Calculations on LaAgBi2 [P4/nmm] with HSE06 yield a density of states within about 0.2 eV of the Fermi level of 0.245 states/eV per atom, a shear modulus (Hill average) of 26.91 GPa, a Young's modulus (Hill average) of 69.92 GPa, an elastic constant C11 of 97.56 GPa, an elastic constant C12 of 41.97 GPa and an elastic constant C13 of 48.78 GPa. With HSEsol+SOC, we obtain for IrPdCuGa [#216] (-2% biaxial strain in the (001) plane) a density of states within about 0.2 eV of the Fermi level of 0.226 states/eV per atom, a mean Fermi velocity of 8.016 10⁵ m/s, an energy relative to the unstrained cell of 6.906 meV/atom and a mean in-plane stress, positive in tension of -4.010 GPa. With LDA, we obtain for AuPd2Sn [#119] (on the lattice of AuAg2Sn) a density of states within about 0.2 eV of the Fermi level of 0.548 states/eV per atom and a mean Fermi velocity of 6.743 10⁵ m/s. Calculations on Mg2YSi2 [#123] (-0.8% biaxial strain in the (001) plane) with HSE06 yield a density of states within about 0.2 eV of the Fermi level of 0.258 states/eV per atom, an energy relative to the unstrained cell of 1.547 meV/atom and a mean in-plane stress, positive in tension of -1.486 GPa. Calculations on Sb2Ga2PAs3 [#25] with MS-B86bl yield a density of states within about 0.2 eV of the Fermi level of 0.467 states/eV per atom. Calculations on MgMn2NAs [Cmcm] with WC yield a density of states within about 0.2 eV of the Fermi level of 0.896 states/eV per atom. Calculations on L12 Ni3Fe [Pm-3m] with LDA yield a density of states within about 0.2 eV of the Fermi level of 0.835 states/eV per atom, a mean Fermi velocity of 2.891 10⁵ m/s, a spin polarisation near the Fermi level of -61.67 % and a largest spin moment on one atom of 2.713 μB. Experimentally, it has an ordered moment of 2.97 μB (Cu3Au type (L1_2), for Fe, 298 K, neutron diffraction and magnetization). With HSE06, we obtain for NbAu [#51] a density of states within about 0.2 eV of the Fermi level of 0.558 states/eV per atom and a mean Fermi velocity of 5.219 10⁵ m/s. With LDA, we obtain for ordered ZrIn0.5Ga0.5 [#123] a density of states within about 0.2 eV of the Fermi level of 0.707 states/eV per atom and a mean Fermi velocity of 4.059 10⁵ m/s. With LDA, we obtain for ZrMoSe3Te [#156] (at 4 GPa) a density of states within about 0.2 eV of the Fermi level of 0.628 states/eV per atom. With r²SCAN+SOC, we obtain for HfTiBS [#164] a density of states within about 0.2 eV of the Fermi level of 0.447 states/eV per atom. With HSE06, we obtain for MgScPtRh [#216] a density of states within about 0.2 eV of the Fermi level of 0.254 states/eV per atom and a mean Fermi velocity of 5.395 10⁵ m/s. Calculations on Y4MgAg [#123] with r²SCAN+SOC yield a density of states within about 0.2 eV of the Fermi level of 1.592 states/eV per atom. Calculations on Pt3Se2 [#155] with N12 yield a density of states within about 0.2 eV of the Fermi level of 0.381 states/eV per atom. Calculations on Hf2TaWC4 [#139] with HSE06 yield a density of states within about 0.2 eV of the Fermi level of 0.234 states/eV per atom. Calculations on SrAu2Zn2 [#139] with r2SCAN yield a density of states within about 0.2 eV of the Fermi level of 0.401 states/eV per atom, a Drude plasma energy (mean over directions) of 5.938 eV, a Drude plasma energy (in the basal plane) of 6.344 eV, a resistivity times mean free path, ρλ (mean over directions) of 12.79 10⁻¹⁶ Ω m², a resistivity times mean free path, ρλ (in the basal plane) of 10.90 10⁻¹⁶ Ω m² and a resistivity times mean free path, ρλ (along c) of 19.56 10⁻¹⁶ Ω m².